First-principles data

Compound; Space group; Functional; Remark; Total magnetic moment per atom [Bohr magnetons per atom]
TaNSe; #166; r²SCAN+rVV10; -; 0.00
(N2)(S8)2(AsNS2Cl2)(S2Cl2); #1; r²SCAN+D4; -; 0.00
gadolinium oxyfluoride (GdOF); #166; r²SCAN; -; 0.00
KBaTa2S6; #164; PBEsol; -; 0.00
Cs2RhF7; #69; r²SCAN; -; 0.01
CaMnBi2; #129; r²SCAN; -; 0.00
Cs4AgCl5; #38; r²SCAN+rVV10; -; 0.00
KInP2; #4; r²SCAN+rVV10; -; 0.00
La2CoN; #164; r²SCAN; the magnetic order is undecided; 0.12
calcium metatantalate (CaTa2O6); #14; PBE; -; 0.00
Cs3HgBr5; I4/mcm; r²SCAN+rVV10; -; 0.00
Sr2(SeO3)(SeO4); P21/m; r²SCANh; -; 0.00
ytterbia (Yb2O3); #164; r²SCAN; -; 0.00
Ti5MoSnB2; #6; PBE; -; 0.00
NaZnAl; #74; r²SCAN; -; 0.00
LiTlSnO4; #74; r²SCAN; -; 0.00